We ran rev-vdW-DF2 with HSE06 band edges on Ti_i in ordered Ga0.5Al0.5Sb [P-4m2] (an ordered alloy, with the pure elements as reservoirs) (remark: a lower state may be missing; not checked against measurements) and found that its defect formation energy at mid-gap is 1.24 eV and its equilibrium charge state for a mid-gap Fermi level is 1 e.

We ran DFT-HSE06 on Mg on Bi's site in BiSbTe3 [P2/m] (an ordered alloy, with the pure elements as reservoirs) (remark: an unsure finite-size correction; not checked against measurements) and found that its defect formation energy at mid-gap is -1.45 eV, its equilibrium charge state for a mid-gap Fermi level is -1 e and its formation energy at the VBM for charge state -1 is -1.14 eV.

We ran r²SCAN+rVV10 with HSE06 band edges on O_S in stibnite Sb2S3 [Pnma] (on the 4c site with 3 Sb neighbours at a mean 2.63 Å, with the pure elements as reservoirs) (remark: a lower state may be missing; not checked against measurements) and found that its defect formation energy at mid-gap is -1.22 eV and its equilibrium charge state for a mid-gap Fermi level is 0.00 e.

We ran rev-vdW-DF2 with HSE06 band edges on Er_Zn in ordered Mg0.25Zn0.75Se [P-43m] (an ordered alloy, with the pure elements as reservoirs) (remark: the guest's 4f shell is frozen; not checked against measurements) and found that its defect formation energy at mid-gap is -1.66 eV and its equilibrium charge state for a mid-gap Fermi level is 1 e.

When Zr_Si in HfSiO4 [I41/amd] (with the pure elements as reservoirs) is calculated with r²SCAN with HSE06 band edges (remark: not converged with the cell's size; not checked against measurements), the defect formation energy at mid-gap is 1.18 eV and the equilibrium charge state for a mid-gap Fermi level is 0.00 e.

We ran rev-vdW-DF2 with HSE06 band edges on Ag_i in ordered InAs0.25P0.75 [P-43m] (an ordered alloy, with the pure elements as reservoirs) (remark: a lower state may be missing; not checked against measurements) and found that its defect formation energy at mid-gap is 1.21 eV and its equilibrium charge state for a mid-gap Fermi level is 1 e.

We ran DFT-HSE06 on Ru_Al in ordered AlSb0.125As0.875 [F-43m] (an ordered alloy, on the 16e site with 3 As + 1 Sb neighbours at a mean 2.49 Å, with the pure elements as reservoirs) (remark: a hybrid suits this metal reservoir poorly; not checked against measurements) and found that its defect formation energy at mid-gap is 2.42 eV, its equilibrium charge state for a mid-gap Fermi level is 0.00 e, its formation energy at the VBM for charge state +1 is 1.68 eV, its formation energy at the VBM for charge state 0 is 2.42 eV and its formation energy at the VBM for charge state -1 is 3.70 eV.

When Fe_Ti in rutile (TiO2) (with the pure elements as reservoirs) is calculated with r²SCAN with HSE06 band edges (remark: not checked against measurements), the defect formation energy at mid-gap is 5.65 eV and the equilibrium charge state for a mid-gap Fermi level is -1 e.

We ran rev-vdW-DF2 with HSE06 band edges on Cr_i in ordered Mg0.125Zn0.875Se [F-43m] (an ordered alloy, with the pure elements as reservoirs) (remark: a lower state may be missing; not checked against measurements) and found that its defect formation energy at mid-gap is 2.19 eV and its equilibrium charge state for a mid-gap Fermi level is 1 e.

We ran rev-vdW-DF2 with HSE06 band edges on Pt_Ti in tetragonal perovskite BaTiO3 (with the pure elements as reservoirs) (remark: the perfect host is probably unstable at 0 K; not checked against measurements) and found that its defect formation energy at mid-gap is 8.19 eV and its equilibrium charge state for a mid-gap Fermi level is 0.00 e.

We ran r²SCAN+rVV10 with HSE06 band edges on O_Se in ordered GeSe0.25S0.75 [P-1] (an ordered alloy, with the pure elements as reservoirs) (remark: not checked against measurements) and found that its defect formation energy at mid-gap is -1.43 eV and its equilibrium charge state for a mid-gap Fermi level is 0.00 e.

When Pt on Zr's site in Pb2ZrTiO6 [R3m] (with the pure elements as reservoirs) is calculated with rev-vdW-DF2 with HSE06 band edges (remark: not checked against measurements), the defect formation energy at mid-gap is 8.98 eV and the equilibrium charge state for a mid-gap Fermi level is 0.00 e.

When a vanadium atom occupying a cerium lattice site in ceria (CeO2) (with the pure elements as reservoirs) is calculated with rev-vdW-DF2 with HSE06 band edges (remark: not checked against measurements), the defect formation energy at mid-gap is 4.13 eV and the equilibrium charge state for a mid-gap Fermi level is 1 e.

When interstitial N in GaAl3P4 [P-43m] (an ordered alloy, with the pure elements as reservoirs) is calculated with r²SCAN with HSE06 band edges (remark: a lower state may be missing; not checked against measurements), the defect formation energy at mid-gap is 1.64 eV and the equilibrium charge state for a mid-gap Fermi level is 0.00 e.

We ran rev-vdW-DF2 with HSE06 band edges on Pb_In in ordered In0.25Al0.75P [P-43m] (an ordered alloy, with the pure elements as reservoirs) (remark: not checked against measurements) and found that its defect formation energy at mid-gap is 1.36 eV and its equilibrium charge state for a mid-gap Fermi level is 1 e.

We ran r²SCAN with HSE06 band edges on Sc_Si in Si2CN4 [Aea2] (with the pure elements as reservoirs) (remark: not converged with the cell's size; not checked against measurements) and found that its defect formation energy at mid-gap is -0.42 eV and its equilibrium charge state for a mid-gap Fermi level is -1 e.